Simulation summary

PBEsol predicts that monoclinic Ba2YTaO6 (C2/m, #12) (remark: doubtful) has a CBM effective mass of 0.65 m_0.
PBEsol predicts that rhombohedral NaCa2AgBr6 (R3, #146) has a formation energy of -1.7 eV per atom.